First-principles data

low-density amorphous InGaZnO₄ (5.53 g/cm³), Ga atom (bonded to 4 O; 2.90 Å from the defect) at interstitial H (charge +1; as a hydroxyl; nearest metals Ga at 2.4 Å, In at 2.7 Å, Ga at 2.8 Å, Zn at 2.9 Å and Ga at 2.9 Å)
functional: DFT-r2SCAN
remark: such values missed their lab check; a learned potential made the glass
C_Q (e²qQ/h) of ⁷¹Ga: 23.5 MHz
electric-field-gradient (EFG) asymmetry η: 0.44